First-principles data

vdW-DF predicts that Y2Sc3InAl2N8 (Pm) (remark: doubtful: it includes the strain energy of another functional's geometry) has an energy of mixing from YSc2AlN4 and YIn2AlN4 in the R3m structure of 11.09 meV/atom.